PbGeTeS (R3m) was studied in HSE06 with spin-orbit coupling, where its share of the conduction edge's spins on one axis in HSE06 equals 73 %, its spin splitting at the conduction edge in HSE06 equals 70 meV, its band gap with spin-orbit coupling in HSE06 equals 0.59 eV, its spin splitting at the valence edge in HSE06 equals 349 meV, its linear coefficient of the conduction edge's spin splitting in HSE06 equals 1.51 eV Å and its overall share of the conduction edge's spins on one axis in HSE06 equals 53 %. Within r²SCAN+rVV10, AgAuGa2Te4 (I-4) is found to have a bulk modulus of 53 GPa. Sc18C2O6N9H (Pmmm) was studied in r²SCAN, for the best-conducting or the mean polarisation (remark: above a zero of ε1 at 1.77 eV that is too damped to count), where its energy of the lowest plasmon for the best-conducting or the mean polarisation equals 13.32 eV. RaSrCu4O8 (Pmmm) was studied in HSE06 hybrid DFT, where its energy of formation equals -1.2 eV/atom. MoB2S4 (P3m1) was studied in r²SCAN+rVV10, where its energy of formation equals -0.7 eV/atom. Within r2SCAN meta-GGA, WC-type zirconium monosulfide is found to have an energy of formation of -1.9 eV/atom. Within r2SCAN meta-GGA, a (102) slab of paracelsian (barium aluminosilicate) is found to have an ionization energy of 6.7 eV. BaSn2F6·H2O (P-1) was studied in DD-r²SCANH with spin-orbit coupling, where its calculated band gap equals 6.9 eV. Bi2Sb2Te3 (R-3m) was studied in r²SCAN+D4, where its net moment equals 0.0 μB/atom. ordered Mg0.5Hg0.5S (R-3m) was studied in HSEsol, where its static permittivity equals 8. A (001) slab of NbGe2 (niobium digermanide) (Pnma) was studied in r2SCAN meta-GGA, where its surface energy equals 1.0 J/m2. Experimentally, MnAl2O4 (cubic, Fd-3m) has an ordered moment of 3.91 μB (for Mn, 4.2 K). MnAl2O4 (manganese aluminate) (P4_122) was studied in r²SCAN+U, where its largest atomic moment equals 4.15 μB, its magnetisation equals 0.00 T and its lead of parallel spins over the best other order equals -66 meV per magnetic atom.